HSE06@PBE run on SnS (space group Pnma), (010) surface, 6.0 Å film finished: electron affinity (EA) = 4.08 eV; vs lab value: SnS (Pnma): electron affinity = 3.65 eV (single crystal, 300 K, XPS and IPES)
HSE06 hybrid DFT run on 4H-SiC (space group P63mc), (10-10) surface, 10.7 Å film, hydrogen-capped finished: electron affinity (EA) = 1.99 eV